## hexagonal NaBeN (space group P63/mmc)
DFT-r2SCAN results
enthalpy of formation: -0.67 eV per atom

## tetragonal TlAgSe (space group P4/nmm)
DFT-r2SCAN results
enthalpy of formation: -0.32 eV per atom
experimental value: TlAgSe (phase not stated): formation enthalpy -75.8 kJ/mol (298 K, EMF)